Crystal	Case	Theory	Remark	Result
reaction SiH3CH3* → CH3* + SiH3* on Si-terminated CoSi2(111) precovered with 2.7 Me-amd per nm²	1.49 nm² cell, Me-amd: N,N'-dimethylacetamidinate	harmonic transition-state theory on rev-vdW-DF2	this method missed its lab check on clean surfaces' barriers; the layer has a lower arrangement that the search missed; counts from the reactant's rearranged layer; the top may be too high, as its layer is in a higher form than the reactant's; the barrier may be too low, as DFT didn't follow the whole path	log10 of the reactive sticking coefficient at 300 °C, neglecting site blocking by the layer -16.0
Cl-doped 2H-MoSe2 (P63/mmc) with 2.08% of Se sites substituted (6.7×10²⁰ cm⁻³)	bulk layered crystal, periodic array of neutral dopants, at the undoped r2SCAN+rVV10 lattice, site symmetry 3m, no spin-orbit coupling	r2SCAN on r2SCAN+rVV10 geometries	the same calculation in HSE06 missed its lab check; another form is close in energy, and other methods may prefer it	rigid-band electron optical effective mass of the undoped host at equal carrier density 0.677 m0; unscreened intraband plasma energy ħω_p of the dopant-free host with the Fermi level rigidly shifted to the same electron density 1.17 eV